Simulation summary

intermetallic Mg2HgGa (Fm-3m) was studied in r2SCAN, where its total solar absorptance of a smooth, flat surface equals 11 %, its plasmonic figure of merit −ε′/ε″ at 800 nm equals 7.10, its reflectance at 800 nm equals 96 %, its visible light transmittance of a film 10 nm thick equals 42 % and its absolute reflectance anisotropy between polarizations at 800 nm equals 0 points.
Within r2SCAN, intermetallic Ca3In (Fm-3m) is found to have a total solar absorptance of a smooth, flat surface of 40 %, a plasmonic figure of merit −ε′/ε″ at 532 nm of 0.61, a reflectance at 532 nm of 59 %, a visible light transmittance of a film 10 nm thick of 33 % and an absolute reflectance anisotropy between polarizations at 532 nm of 0 points.
Within r2SCAN, rock-salt columbium carbide (Fm-3m) is found to have a total solar absorptance of a smooth, flat surface of 38 %, a plasmonic figure of merit −ε′/ε″ at 633 nm of 0.20, a reflectance at 633 nm of 47 %, an absolute reflectance anisotropy between polarizations at 633 nm of 0 points and a principal plasma energy ratio ħω_p,mid/ħω_p,max of 1.
B1 Cl1 Zr1 (P-3m1) was studied in r2SCAN, where its total solar absorptance of a smooth, flat surface equals 56 %, its plasmonic figure of merit −ε′/ε″ at 633 nm equals 0.00, its reflectance at 633 nm equals 32 % and its visible light transmittance of a film 10 nm thick equals 48 %.
ordered CaIn1.5Al0.5 (P3m1) was studied in r2SCAN, where its total solar absorptance of a smooth, flat surface equals 42 %, its plasmonic figure of merit −ε′/ε″ at 300 nm equals 1.09, its reflectance at 300 nm equals 65 % and its visible light transmittance of a film 10 nm thick equals 11 %.
intermetallic MgHgIn (P4mm) was studied in r2SCAN, where its total solar absorptance of a smooth, flat surface equals 12 %, its plasmonic figure of merit −ε′/ε″ at 250 nm equals 3.85, its reflectance at 250 nm equals 83 %, its visible light transmittance of a film 10 nm thick equals 17 % and its absolute reflectance anisotropy between polarizations at 250 nm equals 1 points.
Within r2SCAN, Nb2N3 (Immm) is found to have a total solar absorptance of a smooth, flat surface of 59 % and a visible light transmittance of a film 200 nm thick of 2 %.
Within r2SCAN, the scandium nickel silicide ScNi2Si2 (I4/mmm) is found to have a total solar absorptance of a smooth, flat surface of 42 %, a plasmonic figure of merit −ε′/ε″ at 633 nm of 0.09, a reflectance at 633 nm of 48 %, an absolute reflectance anisotropy between polarizations at 633 nm of 11 points and a principal plasma energy ratio ħω_p,mid/ħω_p,max of 0.72.
Within r2SCAN, Se1 Te1 Ti1 (P2/m) is found to have a total solar absorptance of a smooth, flat surface of 59 % and a visible light transmittance of a film 200 nm thick of 0.0 %.
intermetallic Mg2PdIn2 (I4/mmm) was studied in r2SCAN+rVV10, where its total solar absorptance of a smooth, flat surface equals 16 %, its plasmonic figure of merit −ε′/ε″ at 633 nm equals 1.87, its reflectance at 633 nm equals 85 %, its visible light transmittance of a film 10 nm thick equals 20 %, its absolute reflectance anisotropy between polarizations at 633 nm equals 3 points and its principal plasma energy ratio ħω_p,mid/ħω_p,max equals 1.
the rubidium rhodium phosphide RbRh2P2 (I4/mmm) was studied in r2SCAN+rVV10, where its total solar absorptance of a smooth, flat surface equals 61 %, its plasmonic figure of merit −ε′/ε″ at 1064 nm equals 0.00, its reflectance at 1064 nm equals 41 %, its visible light transmittance of a film 10 nm thick equals 43 % and its absolute reflectance anisotropy between polarizations at 1064 nm equals 14 points.
the calcium gallium nitride Ca2GaN (Cmcm) was studied in r2SCAN+rVV10, where its total solar absorptance of a smooth, flat surface equals 54 %, its plasmonic figure of merit −ε′/ε″ at 633 nm equals 0.00, its reflectance at 633 nm equals 43 %, its visible light transmittance of a film 10 nm thick equals 42 % and its absolute reflectance anisotropy between polarizations at 633 nm equals 20 points.
intermetallic Ca3MgHg4 (Im-3m) was studied in r2SCAN, where its total solar absorptance of a smooth, flat surface equals 21 %, its plasmonic figure of merit −ε′/ε″ at 555 nm equals 1.41, its reflectance at 555 nm equals 73 %, its visible light transmittance of a film 10 nm thick equals 41 %, its absolute reflectance anisotropy between polarizations at 555 nm equals 0 points and its principal plasma energy ratio ħω_p,mid/ħω_p,max equals 1.
Within r2SCAN+rVV10, Li2TlBi2 (I4mm) is found to have a total solar absorptance of a smooth, flat surface of 28 %, a plasmonic figure of merit −ε′/ε″ at 350 nm of 0.62 and a principal plasma energy ratio ħω_p,mid/ħω_p,max of 1.
Within r2SCAN, intermetallic SrPd (Cmcm) is found to have a total solar absorptance of a smooth, flat surface of 49 %, a plasmonic figure of merit −ε′/ε″ at 633 nm of 0.10, a reflectance at 633 nm of 46 %, a visible light transmittance of a film 10 nm thick of 39 %, an absolute reflectance anisotropy between polarizations at 633 nm of 17 points and a principal plasma energy ratio ħω_p,mid/ħω_p,max of 0.81.
Within r2SCAN+rVV10, Sc3SnB (Pm-3m) is found to have a total solar absorptance of a smooth, flat surface of 52 %, a plasmonic figure of merit −ε′/ε″ at 633 nm of 0.00, a reflectance at 633 nm of 46 %, a visible light transmittance of a film 10 nm thick of 26 %, an absolute reflectance anisotropy between polarizations at 633 nm of 0 points and a mean interband contribution to Im ε between 800 and 2500 nm of 16.1.